First-principles data

[r2SCAN+rVV10] amorphous Al2O3 surface with an OH density of 7.2 nm⁻², reaction C4H7O2* + H2 → nPrCOOH + H* at a full inhibitor layer of butanoic acid (bound by nPrCOOH + OH* → C4H7O2* + H2O; 4.5 per nm²), A = 1.11 nm² per cell (remark: one patch of a glass that a learned potential made; the reference surface relaxed to a lower form; the slab has a lower form): net Bader charge of the reacting Al atom at the TS = 2.59 e, net Bader charge of the reacting O atom at the TS = -1.25 e